Computed values

dissociative electron ionisation of an isolated GeHCl₂ molecule into GeHCl⁺, atomic chlorine and 2 outgoing electrons / PBE0-D3(BJ)//ωB97X-D3(BJ) (remark: not checked against measurements) / thermochemical threshold energy at 0 K: 11.97 eV
wurtzite GaN (space group P63mc), interstitial Al, charge +3, no free-carrier scattering, 1e20 defects/cm³, averaged over directions / r2SCAN + T-matrix and Boltzmann transport (remark: this method missed its lab check on dopants that give free carriers; the defect's scattering is probably a little low) / lattice thermal conductivity at 300 K (with only the defect's force-constant change, as if it had no mass): 77.6 W/(m K)